With r²SCAN+rVV10, we obtain for C2CoN2S2 [C2/m, monoclinic] an enthalpy of formation of 0.08 eV per atom. When C2CoN2S2 (C2/m) is measured, the formation enthalpy is 24.2 kcal/mol, or 0.15 eV/atom (298 K, thiocyanate).
With HSE06, we obtain for Cu2Se3Zr [C2/m, monoclinic] an enthalpy of formation of -0.93 eV per atom.
With HSE06, we obtain for CGeNbZr [P-3m1, trigonal] an enthalpy of formation of -0.80 eV per atom.
With revTPSS, we obtain for Cu2Se2SiTe2Zn [Fmm2, orthorhombic] (remark: doubtful: it includes the strain energy of another functional's geometry) an enthalpy of formation of -0.17 eV per atom.
With r2SCAN, we obtain for Al2AsB4P3Sb2 [Cm, monoclinic] an enthalpy of formation of -0.07 eV per atom.
With r2SCAN, we obtain for TiTaCu2 [P2/m] (remark: doubtful: it includes the strain energy of another functional's geometry) an enthalpy of formation of 0.23 eV per atom.
Calculations on BaTeF6 [C2/m] with SevenNet-l3i5 (machine-learned potential) yield an enthalpy of formation of -2.79 eV per atom.
With r2SCAN, we obtain for Ba2Sb [I4/mmm, tetragonal] an enthalpy of formation of -1.09 eV per atom.